Relaxed structures from a DFT study of N on C's site next to a vacancy of C in C (Fd-3m)

They can include metastable forms and reference structures, such as a clean host or a free molecule. Learned potentials proposed many of the starting structures, and made any amorphous part.

A periodic cell (C214N, net moment 1 μB), relaxed in HSE06:
215
Lattice="0 0 10.6793 0 -10.6793 0 10.6793 0 0" pbc="T T T"
C 0.446 -10.235 0.443
C 7.564 -10.233 0.446
C 2.222 -8.451 0.442
C 9.345 -8.453 0.443
C 0.446 -6.673 0.437
C 7.563 -6.675 0.446
C 2.215 -4.891 0.441
C 5.781 -4.897 0.447
C 9.346 -4.895 0.445
C 0.444 -3.112 0.444
C 4.002 -3.115 0.445
C 7.563 -3.115 0.445
C 2.225 -1.333 0.445
C 5.784 -1.335 0.446
C 9.343 -1.334 0.444
C 4.005 -10.227 0.454
C 5.774 -8.454 0.455
C 3.98 -6.677 0.46
C 1.267 -7.629 1.234
C 6.674 -9.344 1.338
C 10.234 -9.347 1.333
C 8.456 -7.564 1.335
C 6.671 -5.786 1.336
C 10.239 -5.785 1.335
C 3.145 -5.713 1.263
C 1.332 -3.999 1.333
C 4.893 -4.004 1.335
C 8.453 -4.005 1.335
C 3.114 -2.224 1.335
C 6.674 -2.226 1.335
C 10.233 -2.221 1.334
C 1.336 -0.443 1.335
C 4.896 -0.445 1.338
C 8.454 -0.444 1.335
C 3.109 -9.333 1.35
C 4.877 -7.56 1.355
C 2.228 -10.232 2.226
C 5.79 -10.239 2.228
C 9.346 -10.233 2.224
C 7.566 -8.454 2.225
C 0.465 -8.438 2.219
C 5.78 -6.677 2.227
C 9.35 -6.672 2.222
C 0.446 -4.887 2.223
C 3.98 -4.91 2.227
C 7.563 -4.896 2.225
C 2.223 -3.114 2.224
C 5.782 -3.117 2.226
C 9.339 -3.109 2.224
C 0.446 -1.332 2.224
C 4.005 -1.336 2.226
C 7.564 -1.335 2.226
C 4.002 -8.456 2.267
C 4.907 -9.358 3.122
C 1.355 -9.33 3.109
C 8.459 -9.342 3.114
C 6.676 -7.566 3.116
C 10.247 -7.557 3.107
C 4.877 -5.805 3.11
C 8.456 -5.785 3.114
C 3.11 -4.005 3.114
C 6.67 -4.01 3.114
C 10.225 -3.991 3.113
C 1.335 -2.222 3.114
C 4.895 -2.227 3.116
C 8.452 -2.223 3.114
C 3.118 -0.446 3.116
C 6.678 -0.448 3.116
C 10.239 -0.44 3.113
N 3.185 -7.64 3.19
C 1.267 -5.684 3.179
C 0.456 -10.225 4.003
C 4.011 -10.243 4.011
C 7.569 -10.235 4.005
C 2.268 -8.456 4.006
C 5.793 -8.46 4.01
C 9.354 -8.45 4
C 0.465 -6.669 3.988
C 4.002 -6.717 4.006
C 7.566 -6.675 4.004
C 2.222 -4.892 4.001
C 5.774 -4.905 4.004
C 9.345 -4.893 4.003
C 0.444 -3.11 4.005
C 4.003 -3.118 4.003
C 7.562 -3.117 4.005
C 2.226 -1.335 4.005
C 5.787 -1.338 4.006
C 9.347 -1.332 4.005
C 3.123 -9.358 4.908
C 6.681 -9.347 4.897
C 10.241 -9.341 4.891
C 1.355 -7.559 4.88
C 4.907 -7.572 4.908
C 8.459 -7.564 4.892
C 3.109 -5.8 4.883
C 6.674 -5.788 4.894
C 10.234 -5.783 4.897
C 1.336 -3.994 4.904
C 4.892 -4.01 4.892
C 8.454 -4.005 4.894
C 3.116 -2.225 4.895
C 6.675 -2.228 4.895
C 10.235 -2.222 4.895
C 4.899 -0.45 4.898
C 1.339 -0.443 4.894
C 8.458 -0.444 4.894
C 2.229 -10.24 5.79
C 5.788 -10.237 5.787
C 9.349 -10.233 5.783
C 0.456 -8.453 5.775
C 4.011 -8.461 5.793
C 7.569 -8.455 5.785
C 2.228 -6.676 5.782
C 5.79 -6.678 5.789
C 9.346 -6.674 5.783
C 0.446 -4.893 5.785
C 4.005 -4.904 5.777
C 7.564 -4.896 5.783
C 2.225 -3.111 5.788
C 5.784 -3.118 5.784
C 9.344 -3.114 5.784
C 0.446 -1.333 5.784
C 4.007 -1.338 5.786
C 7.566 -1.336 5.785
C 1.339 -9.344 6.673
C 4.899 -9.348 6.68
C 8.458 -9.344 6.674
C 3.118 -7.566 6.676
C 6.678 -7.566 6.677
C 10.239 -7.563 6.669
C 1.336 -5.785 6.673
C 4.896 -5.788 6.674
C 8.454 -5.785 6.674
C 3.114 -4.008 6.671
C 6.674 -4.006 6.674
C 10.234 -4.004 6.674
C 1.336 -2.222 6.676
C 4.895 -2.228 6.675
C 8.455 -2.225 6.674
C 3.117 -0.448 6.678
C 6.677 -0.447 6.676
C 10.236 -0.444 6.673
C 0.446 -10.234 7.562
C 4.007 -10.236 7.567
C 7.566 -10.235 7.565
C 2.226 -8.455 7.564
C 5.787 -8.456 7.567
C 9.347 -8.455 7.561
C 0.446 -6.674 7.562
C 4.005 -6.676 7.565
C 7.564 -6.676 7.565
C 2.225 -4.895 7.563
C 5.784 -4.896 7.564
C 9.343 -4.894 7.563
C 0.444 -3.113 7.563
C 4.005 -3.117 7.563
C 7.564 -3.115 7.564
C 2.226 -1.335 7.565
C 5.785 -1.336 7.566
C 9.345 -1.334 7.564
C 3.116 -9.345 8.455
C 6.675 -9.345 8.457
C 10.235 -9.345 8.451
C 1.335 -7.564 8.452
C 4.895 -7.566 8.456
C 8.452 -7.564 8.452
C 3.114 -5.785 8.453
C 6.674 -5.785 8.455
C 10.233 -5.784 8.451
C 1.334 -4.003 8.451
C 4.894 -4.006 8.454
C 8.453 -4.005 8.454
C 3.115 -2.224 8.453
C 6.674 -2.226 8.455
C 10.234 -2.224 8.454
C 1.336 -0.446 8.452
C 4.895 -0.446 8.457
C 8.455 -0.445 8.454
C 2.225 -10.238 9.34
C 5.784 -10.234 9.348
C 9.344 -10.234 9.344
C 0.444 -8.455 9.34
C 4.003 -8.453 9.347
C 7.562 -8.455 9.347
C 2.223 -6.674 9.343
C 5.782 -6.676 9.347
C 9.339 -6.674 9.338
C 0.444 -4.894 9.341
C 4.002 -4.895 9.344
C 7.563 -4.895 9.345
C 2.223 -3.11 9.34
C 5.784 -3.116 9.345
C 9.343 -3.114 9.344
C 0.444 -1.334 9.343
C 4.005 -1.334 9.347
C 7.564 -1.335 9.345
C 1.336 -9.354 10.223
C 4.892 -9.342 10.239
C 8.454 -9.344 10.234
C 3.11 -7.564 10.234
C 6.67 -7.564 10.24
C 10.225 -7.563 10.221
C 1.332 -5.783 10.228
C 4.893 -5.785 10.234
C 8.453 -5.785 10.234
C 3.112 -3.995 10.224
C 6.673 -4.005 10.235
C 10.233 -4.004 10.233
C 1.334 -2.222 10.233
C 4.894 -2.225 10.235
C 8.453 -2.225 10.234
C 3.114 -0.442 10.238
C 6.674 -0.445 10.236
C 10.234 -0.445 10.233

A periodic cell (C214N, charge +1), relaxed in HSE06:
215
Lattice="0 0 10.6793 0 -10.6793 0 10.6793 0 0" pbc="T T T"
C 0.446 -10.231 0.444
C 4.005 -10.235 0.447
C 7.566 -10.236 0.447
C 2.229 -8.451 0.448
C 9.349 -8.45 0.448
C 7.566 -6.675 0.447
C 5.782 -4.898 0.448
C 9.343 -4.892 0.442
C 0.443 -3.113 0.432
C 7.561 -3.116 0.444
C 2.222 -1.333 0.442
C 5.78 -1.339 0.448
C 9.34 -1.33 0.441
C 5.793 -8.462 0.451
C 4.012 -6.682 0.496
C 0.469 -6.644 0.452
C 3.974 -3.139 0.452
C 3.119 -9.347 1.339
C 6.68 -9.35 1.338
C 10.241 -9.338 1.334
C 4.913 -7.583 1.346
C 8.458 -7.564 1.336
C 1.36 -7.55 1.333
C 6.677 -5.789 1.339
C 10.236 -5.779 1.329
C 4.88 -4.03 1.333
C 8.452 -4.005 1.334
C 3.109 -2.227 1.329
C 6.669 -2.232 1.334
C 10.221 -2.211 1.337
C 1.335 -0.443 1.334
C 4.894 -0.449 1.336
C 8.453 -0.444 1.335
N 3.198 -5.868 1.418
C 1.251 -3.921 1.367
C 2.227 -10.235 2.225
C 5.788 -10.24 2.227
C 9.348 -10.232 2.225
C 4.014 -8.466 2.234
C 7.57 -8.457 2.227
C 0.456 -8.445 2.224
C 2.276 -6.682 2.232
C 5.796 -6.684 2.234
C 9.35 -6.673 2.223
C 0.469 -4.902 2.194
C 4.012 -4.946 2.232
C 7.566 -4.897 2.225
C 2.232 -3.139 2.194
C 5.775 -3.126 2.224
C 9.343 -3.114 2.222
C 0.444 -1.334 2.222
C 4.003 -1.341 2.223
C 7.562 -1.338 2.225
C 4.9 -9.353 3.12
C 1.34 -9.344 3.115
C 8.459 -9.345 3.116
C 3.126 -7.583 3.133
C 6.683 -7.57 3.12
C 10.242 -7.562 3.112
C 1.36 -5.783 3.1
C 4.913 -5.796 3.133
C 8.458 -5.786 3.114
C 3.113 -4.03 3.1
C 6.674 -4.01 3.115
C 10.234 -3.998 3.113
C 1.328 -2.224 3.113
C 4.892 -2.232 3.112
C 8.452 -2.225 3.115
C 3.116 -0.449 3.114
C 6.675 -0.449 3.116
C 10.235 -0.443 3.115
C 0.447 -10.234 4.003
C 4.007 -10.24 4.007
C 7.567 -10.236 4.005
C 2.231 -8.462 4.012
C 5.789 -8.459 4.009
C 9.349 -8.454 4.004
C 0.456 -6.674 3.995
C 4.014 -6.684 4.016
C 7.57 -6.677 4.007
C 2.229 -4.898 4.002
C 5.792 -4.901 4.012
C 9.349 -4.898 4
C 0.447 -3.117 4
C 4.004 -3.126 3.995
C 7.564 -3.117 4.003
C 2.228 -1.339 4
C 5.784 -1.34 4.004
C 9.345 -1.335 4.003
C 3.118 -9.35 4.9
C 6.677 -9.347 4.897
C 10.237 -9.344 4.894
C 1.34 -7.565 4.894
C 4.9 -7.57 4.903
C 8.459 -7.566 4.895
C 3.119 -5.789 4.897
C 6.68 -5.788 4.9
C 10.241 -5.784 4.889
C 1.337 -4.007 4.891
C 4.896 -4.01 4.894
C 8.455 -4.005 4.893
C 3.115 -2.232 4.889
C 6.674 -2.227 4.894
C 10.233 -2.224 4.893
C 1.335 -0.446 4.893
C 4.896 -0.449 4.895
C 8.455 -0.445 4.895
C 2.227 -10.236 5.786
C 5.786 -10.236 5.787
C 9.345 -10.234 5.784
C 0.447 -8.453 5.784
C 4.007 -8.457 5.79
C 7.567 -8.455 5.787
C 2.227 -6.675 5.786
C 5.788 -6.677 5.79
C 9.348 -6.675 5.782
C 0.446 -4.894 5.781
C 4.005 -4.897 5.786
C 7.566 -4.896 5.786
C 2.224 -3.116 5.781
C 5.783 -3.117 5.784
C 9.344 -3.114 5.782
C 0.445 -1.334 5.782
C 4.005 -1.338 5.782
C 7.564 -1.336 5.784
C 1.335 -9.343 6.675
C 4.896 -9.345 6.679
C 8.455 -9.345 6.675
C 3.116 -7.564 6.678
C 6.675 -7.566 6.679
C 10.235 -7.565 6.672
C 1.335 -5.784 6.672
C 4.894 -5.786 6.678
C 8.453 -5.785 6.673
C 3.114 -4.005 6.672
C 6.673 -4.005 6.675
C 10.233 -4.004 6.67
C 1.334 -2.223 6.67
C 4.895 -2.225 6.672
C 8.453 -2.224 6.673
C 3.115 -0.444 6.673
C 6.675 -0.446 6.675
C 10.234 -0.444 6.673
C 0.445 -10.232 7.564
C 4.005 -10.232 7.568
C 7.564 -10.234 7.565
C 5.784 -8.454 7.569
C 9.345 -8.453 7.565
C 2.228 -8.45 7.569
C 0.444 -6.671 7.563
C 4.003 -6.673 7.57
C 7.562 -6.675 7.567
C 2.222 -4.892 7.563
C 5.78 -4.898 7.569
C 9.34 -4.891 7.56
C 0.442 -3.112 7.559
C 4.002 -3.114 7.563
C 7.562 -3.114 7.564
C 2.221 -1.33 7.56
C 5.783 -1.335 7.565
C 9.343 -1.333 7.563
C 10.221 -5.787 8.441
C 1.331 -4.001 8.444
C 3.118 -2.211 8.441
C 3.115 -9.339 8.461
C 6.674 -9.344 8.456
C 10.233 -9.343 8.453
C 1.328 -7.563 8.454
C 4.892 -7.562 8.462
C 8.452 -7.565 8.454
C 3.109 -5.779 8.456
C 6.669 -5.784 8.461
C 4.893 -3.998 8.454
C 8.45 -4.004 8.453
C 6.673 -2.224 8.453
C 10.232 -2.222 8.452
C 1.334 -0.441 8.453
C 4.895 -0.443 8.454
C 8.453 -0.444 8.454
C 2.225 -10.231 9.345
C 5.783 -10.234 9.346
C 9.344 -10.232 9.344
C 0.447 -8.45 9.346
C 7.564 -8.453 9.346
C 9.343 -6.671 9.344
C 0.443 -4.882 9.342
C 7.561 -4.894 9.345
C 2.212 -3.113 9.342
C 5.78 -3.117 9.346
C 9.34 -3.112 9.341
C 0.442 -1.33 9.341
C 4.002 -1.334 9.344
C 7.562 -1.334 9.344
C 4.004 -8.445 9.355
C 5.775 -6.674 9.355
C 2.232 -6.644 9.368
C 3.974 -4.902 9.368
C 1.337 -9.341 10.236
C 4.896 -9.344 10.239
C 8.455 -9.343 10.234
C 6.674 -7.565 10.239
C 10.234 -7.563 10.227
C 1.251 -5.817 10.15
C 8.452 -5.784 10.234
C 6.671 -4.007 10.236
C 10.224 -4.001 10.23
C 3.147 -3.921 10.15
C 1.331 -2.214 10.23
C 4.893 -2.224 10.227
C 8.45 -2.223 10.233
C 3.114 -0.443 10.234
C 6.673 -0.446 10.234
C 10.233 -0.441 10.233
C 3.113 -7.55 10.26
C 4.88 -5.783 10.26

A periodic cell (C214N, charge +1), relaxed in HSE06:
215
Lattice="0 0 10.6793 0 -10.6793 0 10.6793 0 0" pbc="T T T"
C 0.447 -10.23 0.445
C 7.564 -10.233 0.445
C 9.343 -8.451 0.443
C 0.443 -6.661 0.441
C 7.561 -6.674 0.444
C 2.212 -4.892 0.441
C 5.78 -4.896 0.445
C 9.34 -4.891 0.44
C 0.442 -3.11 0.44
C 4.002 -3.113 0.443
C 7.562 -3.114 0.443
C 2.224 -1.331 0.444
C 5.783 -1.334 0.445
C 9.344 -1.332 0.443
C 4.004 -10.224 0.455
C 5.775 -8.454 0.455
C 2.232 -8.424 0.468
C 3.974 -6.682 0.468
C 1.251 -7.596 1.25
C 3.147 -5.701 1.25
C 6.674 -9.345 1.338
C 10.234 -9.342 1.326
C 8.452 -7.563 1.334
C 6.671 -5.786 1.335
C 10.224 -5.78 1.33
C 1.331 -3.994 1.329
C 4.893 -4.004 1.326
C 8.45 -4.003 1.332
C 3.114 -2.222 1.334
C 6.673 -2.225 1.333
C 10.233 -2.22 1.332
C 1.337 -0.441 1.335
C 4.896 -0.444 1.338
C 8.455 -0.443 1.333
C 3.113 -9.329 1.359
C 4.88 -7.562 1.359
C 2.229 -10.231 2.227
C 5.792 -10.242 2.229
C 9.349 -10.23 2.226
C 7.566 -8.455 2.225
C 0.469 -8.424 2.231
C 5.782 -6.678 2.227
C 9.343 -6.672 2.221
C 0.443 -4.892 2.21
C 3.974 -4.919 2.231
C 7.561 -4.895 2.223
C 2.222 -3.113 2.221
C 5.78 -3.119 2.226
C 9.34 -3.11 2.22
C 0.446 -1.331 2.223
C 4.005 -1.336 2.225
C 7.566 -1.336 2.225
C 4.012 -8.462 2.274
C 4.913 -9.362 3.125
C 1.36 -9.329 3.111
C 8.458 -9.343 3.114
C 6.677 -7.568 3.117
C 10.236 -7.559 3.108
C 4.88 -5.81 3.111
C 8.452 -5.785 3.112
C 1.251 -5.7 3.146
C 3.109 -4.006 3.108
C 6.669 -4.011 3.113
C 10.221 -3.991 3.116
C 1.335 -2.222 3.112
C 4.894 -2.228 3.114
C 8.453 -2.223 3.114
C 3.119 -0.447 3.117
C 6.68 -0.45 3.116
C 10.241 -0.439 3.113
N 3.198 -7.648 3.197
C 0.456 -10.224 4.003
C 4.014 -10.246 4.012
C 7.57 -10.237 4.006
C 2.276 -8.462 4.011
C 5.796 -8.463 4.012
C 9.35 -8.452 4.002
C 0.469 -6.682 3.973
C 4.012 -6.725 4.011
C 7.566 -6.676 4.004
C 2.232 -4.919 3.973
C 5.775 -4.906 4.003
C 9.343 -4.894 4
C 0.444 -3.113 4
C 4.003 -3.12 4.002
C 7.562 -3.118 4.003
C 2.227 -1.336 4.004
C 5.788 -1.34 4.006
C 9.348 -1.332 4.003
C 3.126 -9.362 4.911
C 6.683 -9.349 4.898
C 10.242 -9.341 4.891
C 1.36 -7.562 4.878
C 4.913 -7.576 4.911
C 8.458 -7.565 4.892
C 3.113 -5.81 4.878
C 6.674 -5.789 4.894
C 10.234 -5.777 4.891
C 1.328 -4.004 4.891
C 4.892 -4.012 4.891
C 8.452 -4.005 4.893
C 3.116 -2.228 4.892
C 6.675 -2.229 4.894
C 10.235 -2.222 4.893
C 4.9 -0.453 4.899
C 1.34 -0.444 4.894
C 8.459 -0.445 4.894
C 2.231 -10.242 5.791
C 5.789 -10.239 5.788
C 9.349 -10.234 5.783
C 0.456 -8.454 5.774
C 4.014 -8.463 5.795
C 7.57 -8.457 5.786
C 2.229 -6.678 5.78
C 5.792 -6.68 5.791
C 9.349 -6.677 5.779
C 0.447 -4.896 5.779
C 4.004 -4.906 5.773
C 7.564 -4.896 5.782
C 2.228 -3.119 5.779
C 5.784 -3.119 5.783
C 9.345 -3.115 5.781
C 0.447 -1.334 5.782
C 4.007 -1.34 5.786
C 7.567 -1.337 5.784
C 1.34 -9.345 6.672
C 4.9 -9.349 6.681
C 8.459 -9.345 6.674
C 3.119 -7.568 6.675
C 6.68 -7.567 6.678
C 10.241 -7.564 6.667
C 1.337 -5.786 6.669
C 4.895 -5.789 6.672
C 8.455 -5.784 6.671
C 3.115 -4.011 6.667
C 6.674 -4.007 6.673
C 10.233 -4.003 6.671
C 1.335 -2.225 6.671
C 4.896 -2.229 6.674
C 8.455 -2.225 6.673
C 3.118 -0.45 6.678
C 6.677 -0.447 6.676
C 10.237 -0.444 6.673
C 0.447 -10.233 7.562
C 4.007 -10.237 7.569
C 7.567 -10.235 7.565
C 2.227 -8.455 7.564
C 5.788 -8.457 7.569
C 9.348 -8.454 7.561
C 0.446 -6.674 7.559
C 4.005 -6.676 7.564
C 7.566 -6.676 7.564
C 2.224 -4.895 7.559
C 5.783 -4.896 7.562
C 9.344 -4.894 7.56
C 0.445 -3.114 7.56
C 4.005 -3.118 7.561
C 7.564 -3.115 7.562
C 2.227 -1.336 7.564
C 5.785 -1.337 7.565
C 9.345 -1.334 7.562
C 10.233 -5.783 8.448
C 1.334 -4.003 8.448
C 3.116 -9.343 8.457
C 6.675 -9.345 8.457
C 10.235 -9.344 8.451
C 1.335 -7.563 8.45
C 4.894 -7.565 8.457
C 8.453 -7.565 8.452
C 3.114 -5.785 8.45
C 6.673 -5.784 8.454
C 4.895 -4.005 8.451
C 8.453 -4.004 8.452
C 3.115 -2.223 8.452
C 6.675 -2.225 8.453
C 10.234 -2.223 8.452
C 1.335 -0.443 8.454
C 4.896 -0.445 8.457
C 8.455 -0.445 8.453
C 2.228 -10.23 9.347
C 5.784 -10.234 9.348
C 9.345 -10.232 9.343
C 0.444 -8.451 9.342
C 4.003 -8.452 9.348
C 7.562 -8.454 9.346
C 2.222 -6.672 9.341
C 5.78 -6.677 9.347
C 9.34 -6.671 9.338
C 0.442 -4.891 9.338
C 4.002 -4.894 9.342
C 7.562 -4.894 9.342
C 2.221 -3.11 9.338
C 5.783 -3.115 9.343
C 9.343 -3.113 9.341
C 0.445 -1.332 9.342
C 4.005 -1.332 9.346
C 7.564 -1.334 9.344
C 1.328 -9.342 10.232
C 4.892 -9.341 10.24
C 8.452 -9.344 10.233
C 3.109 -7.559 10.235
C 6.669 -7.564 10.239
C 10.221 -7.567 10.219
C 1.331 -5.78 10.222
C 4.893 -5.777 10.232
C 8.45 -5.783 10.231
C 3.117 -3.991 10.219
C 6.673 -4.003 10.232
C 10.232 -4.002 10.23
C 1.334 -2.22 10.231
C 4.895 -2.222 10.233
C 8.453 -2.223 10.232
C 3.115 -0.439 10.239
C 6.674 -0.444 10.235
C 10.233 -0.443 10.232

A periodic cell (C214N, net moment 1 μB), relaxed in HSE06:
215
Lattice="0 0 10.6793 0 -10.6793 0 10.6793 0 0" pbc="T T T"
C 4.007 -10.234 0.444
C 7.578 -10.24 0.423
C 5.786 -8.454 0.44
C 9.35 -8.468 0.423
C 2.236 -8.444 0.443
C 0.445 -6.676 0.443
C 4.007 -6.673 0.443
C 7.564 -6.676 0.44
C 2.226 -4.897 0.445
C 5.783 -4.897 0.443
C 9.344 -4.897 0.444
C 0.446 -3.12 0.447
C 4.007 -3.116 0.445
C 7.555 -3.125 0.443
C 2.231 -1.336 0.447
C 5.786 -1.334 0.443
C 0.546 -10.169 0.511
C 9.28 -1.435 0.511
C 10.24 -9.361 1.314
C 3.119 -9.343 1.334
C 6.684 -9.346 1.323
C 1.337 -7.563 1.333
C 4.897 -7.565 1.333
C 8.456 -7.573 1.323
C 3.116 -5.785 1.334
C 6.675 -5.786 1.333
C 10.235 -5.787 1.333
C 1.336 -4.007 1.335
C 4.896 -4.006 1.334
C 8.454 -4.009 1.334
C 3.118 -2.225 1.335
C 6.674 -2.226 1.333
C 10.235 -2.232 1.333
C 8.471 -0.45 1.314
C 1.343 -0.446 1.333
C 4.897 -0.445 1.333
C 2.238 -10.235 2.233
C 5.79 -10.235 2.219
C 9.352 -10.242 2.211
C 0.447 -8.451 2.224
C 4.008 -8.454 2.223
C 7.568 -8.458 2.217
C 2.226 -6.674 2.224
C 5.786 -6.675 2.222
C 9.345 -6.679 2.219
C 0.445 -4.898 2.225
C 4.005 -4.895 2.224
C 7.564 -4.897 2.223
C 2.226 -3.115 2.224
C 5.785 -3.116 2.224
C 9.346 -3.128 2.233
C 0.445 -1.334 2.219
C 4.008 -1.335 2.225
C 7.562 -1.336 2.224
C 1.336 -9.345 3.113
C 4.897 -9.344 3.111
C 8.459 -9.348 3.104
C 3.115 -7.565 3.114
C 6.676 -7.566 3.109
C 10.235 -7.565 3.112
C 1.335 -5.786 3.115
C 4.895 -5.785 3.113
C 8.454 -5.787 3.111
C 3.115 -4.005 3.115
C 6.675 -4.005 3.114
C 10.235 -4.01 3.119
C 1.334 -2.224 3.112
C 4.896 -2.225 3.115
C 8.456 -2.226 3.113
C 3.121 -0.445 3.119
C 6.676 -0.445 3.112
C 10.236 -0.447 3.108
C 0.445 -10.235 4.002
C 4.007 -10.234 4.006
C 7.566 -10.234 3.999
C 2.224 -8.454 4.004
C 5.785 -8.454 4
C 9.345 -8.456 3.999
C 0.445 -6.675 4.004
C 4.004 -6.674 4.003
C 7.564 -6.675 4
C 2.225 -4.894 4.005
C 5.784 -4.894 4.003
C 9.345 -4.896 4.006
C 0.445 -3.115 4.005
C 4.005 -3.114 4.005
C 7.565 -3.114 4.004
C 2.225 -1.334 4.005
C 5.785 -1.334 4.004
C 9.345 -1.334 4.002
C 3.112 -9.344 4.896
C 6.674 -9.343 4.889
C 10.234 -9.345 4.892
C 1.334 -7.565 4.894
C 4.894 -7.564 4.892
C 8.453 -7.564 4.889
C 3.114 -5.784 4.894
C 6.674 -5.783 4.892
C 10.233 -5.784 4.894
C 1.335 -4.004 4.895
C 4.895 -4.004 4.894
C 8.454 -4.002 4.896
C 3.114 -2.224 4.895
C 6.675 -2.223 4.894
C 10.234 -2.223 4.895
C 1.333 -0.444 4.895
C 4.894 -0.444 4.894
C 8.455 -0.444 4.892
C 2.219 -10.234 5.788
C 5.782 -10.232 5.78
C 9.342 -10.232 5.782
C 0.441 -8.454 5.784
C 4.002 -8.453 5.783
C 7.561 -8.451 5.777
C 2.223 -6.674 5.784
C 5.783 -6.672 5.781
C 9.343 -6.671 5.78
C 0.444 -4.893 5.784
C 4.004 -4.893 5.783
C 7.564 -4.891 5.783
C 2.224 -3.114 5.785
C 5.785 -3.113 5.784
C 9.345 -3.109 5.788
C 0.443 -1.333 5.787
C 4.004 -1.334 5.784
C 7.565 -1.331 5.784
C 1.325 -9.345 6.683
C 4.891 -9.342 6.671
C 8.449 -9.338 6.665
C 3.111 -7.564 6.674
C 6.672 -7.561 6.669
C 10.23 -7.559 6.668
C 1.333 -5.784 6.674
C 4.893 -5.783 6.673
C 8.453 -5.781 6.671
C 3.114 -4.003 6.674
C 6.675 -4.001 6.674
C 10.233 -4.002 6.676
C 1.333 -2.222 6.677
C 4.894 -2.223 6.674
C 8.455 -2.214 6.683
C 3.112 -0.443 6.676
C 6.669 -0.441 6.668
C 10.232 -0.442 6.678
C 0.425 -10.238 7.581
C 4.003 -10.233 7.563
C 7.551 -10.227 7.551
C 2.22 -8.456 7.566
C 5.779 -8.45 7.559
C 9.337 -8.441 7.551
C 0.442 -6.674 7.562
C 4.002 -6.673 7.562
C 7.561 -6.669 7.559
C 2.224 -4.894 7.564
C 5.784 -4.891 7.562
C 9.343 -4.892 7.563
C 0.445 -3.115 7.565
C 4.005 -3.113 7.564
C 7.566 -3.109 7.566
C 2.225 -1.334 7.565
C 5.785 -1.331 7.562
C 9.349 -1.314 7.581
C 6.666 -9.338 8.447
C 8.448 -7.555 8.447
C 3.112 -9.345 8.455
C 10.192 -9.342 8.456
C 1.326 -7.571 8.453
C 4.891 -7.562 8.451
C 3.112 -5.785 8.453
C 6.672 -5.781 8.451
C 10.233 -5.783 8.453
C 1.335 -4.005 8.456
C 4.895 -4.002 8.453
C 8.455 -4.002 8.455
C 3.115 -2.224 8.456
C 6.682 -2.215 8.453
C 10.232 -2.209 8.478
C 1.32 -0.442 8.478
C 4.894 -0.443 8.453
C 8.453 -0.402 8.456
C 2.225 -10.234 9.348
C 5.783 -10.232 9.34
N 9.268 -10.158 9.273
C 0.429 -8.465 9.349
C 4.004 -8.453 9.342
C 7.551 -8.44 9.335
C 2.221 -6.677 9.344
C 5.781 -6.671 9.341
C 9.342 -6.673 9.34
C 0.444 -4.895 9.344
C 4.006 -4.895 9.343
C 7.563 -4.894 9.342
C 2.234 -3.124 9.346
C 5.787 -3.111 9.344
C 9.344 -3.114 9.348
C 0.516 -1.406 9.313
C 4.006 -1.334 9.344
C 7.576 -1.319 9.349
C 1.337 -9.347 10.236
C 4.895 -9.344 10.232
C 8.452 -9.342 10.19
C 3.118 -7.56 10.233
C 6.669 -7.559 10.229
C 10.233 -7.566 10.23
C 1.334 -5.786 10.233
C 4.894 -5.784 10.232
C 8.454 -5.784 10.232
C 3.119 -4.009 10.235
C 6.671 -4.008 10.233
C 10.235 -4.005 10.235
C 1.338 -2.228 10.242
C 4.896 -2.224 10.233
C 8.458 -2.227 10.236
C 3.116 -0.445 10.235
C 6.676 -0.444 10.23
